We ran DFT-r2SCAN on an O atom (bonded to 3 Ga; 2.67 Å from the defect) at an O vacancy with one H 2.6 Å away (charge -1; as H on metal; the missing O was bonded to 4 Ga; the metals nearest to the vacant site are Ga at 1.5 Å, Ga at 1.8 Å, Ga at 2.3 Å, Ga at 2.3 Å and Ga at 3.3 Å) in amorphous Ga₂O₃ (remark: such values missed their lab check; a learned potential made the glass; metals trap two of the electrons) and found that its ¹⁷O quadrupolar coupling constant C_Q is 6.21 MHz and its electric field gradient asymmetry parameter is 0.36.
When vanadium on the Si site in sinoite (disilicon dinitride oxide) (charge -2, spin 3/2, about C1 symmetry, nucleus: O with 1 Si at 1.57 Å and 1 V at 1.92 Å, 1.92 Å from the atom with the most spin) is calculated with DFT-HSE06, the isotropic hyperfine parameter a for ¹⁷O is 3.46 MHz, the ¹⁷O dipolar hyperfine coupling T (A∥ = a_iso + 2T) is -1.22 MHz, the ¹⁷O quadrupole coupling constant is -2.64 MHz, the asymmetry parameter η is 0.39, the spin density integrated over the atom's Voronoi cell is 0.054 electrons and the l = 0 projected spin population in the atom's PAW sphere is -0.001 electrons.
We ran r2SCAN on HSE06 geometries on Rh_Sn in rutile tin(IV) oxide (charge +1, spin 1, about D2h symmetry, nucleus: Sn with 6 O at 2.05 to 2.14 Å, 3.72 Å from the atom with the most spin, mean of 4 alike) and found that its spin density integrated over the atom's Voronoi cell is 0.000 electrons.
When Al on Hf's site next to Zr on Hf's site in monoclinic HfO2 (P21/c) (charge 0, spin 1/2, about C1 symmetry, nucleus: Zr with 7 O at 2.05 to 2.42 Å, part of the defect, 4.75 Å from the atom with the most spin) is calculated with DD-PBE0 on HSE06 geometries (remark: a lower, rearranged state exists), the ⁹¹Zr nuclear quadrupole coupling constant (NQCC) is -37.6 MHz and the spin density integrated over the atom's Voronoi cell is 0.000 electrons.
When In substituting for Al near the a-Al₂O₃/a-InGa₃Zn₂O₈ interface (5.2 Å from interface 1 in a-Al₂O₃, coordinated by 6 O) is calculated with DFT-HSE06 (remark: one site in one model; shallow levels aren't counted; a stable charge may be missing), the most stable charge state over the full EF range of the a-InGa₃Zn₂O₈ bandgap is 0.00 e.
We ran a mean-field microkinetic model on r2SCAN+rVV10//rev-vdW-DF2 (worse than guessing on published processes) on Ti(CH₃)Cl₃/SiH₄/H₂ thermal ALD of TiSi₂ on Si/Ti-terminated C54-TiSi₂(131) (a < b < c axes) (doses: 10 Pa for 2 s then 100 Pa for 10 s then 100 Pa for 10 s, with 5 s purges) (remark: this model missed its lab check; growth from the precursor alone may be false; the model has no sink for the precursor's carbon, so any that stays limits growth; some by-products' volatility is assumed; saturation is unsure, as dense layers rebuild the surface; near this end, the outcome rests on a by-product's vapour pressure, which is very unsure) and found that its minimum ALD-window substrate temperature (50–400 °C scanned) is 275 °C.
When Ta migration by the vacancy mechanism in RuTi (Pm-3m) (on Ti's site, paired with a vacancy of Ti) is calculated with optB86b-vdW on r2SCAN geometries (remark: not checked against measurements; activation energies built on it missed their lab check), the migration energy for three-dimensional diffusion is 3.30 eV and the energy of the highest solute–vacancy exchange transition state above the lowest-energy solute–vacancy pair is 3.30 eV.
We ran r2SCAN+rVV10 on the reaction Ge2H5* → GeH2* + GeH3* (decomposition of an adsorbed fragment; the group's GeH3 moves to a surface Si atom that is bonded to its site, and its Ge atom bonds to a surface Si atom that is bonded to its site) at neighbouring atoms of two dimers in one row (Si-Ge2H5 and Si-H) on otherwise adsorbate-free Si(001)-(2×1) (surface supercell of 2.36 nm²) (remark: a state with two lone dangling bonds may have a lower, spin-polarized form; other bonds change too; the reference surface relaxed to a lower form) and found that its difference in zero-point energy between products and reactants (products minus reactants) is 0.03 eV.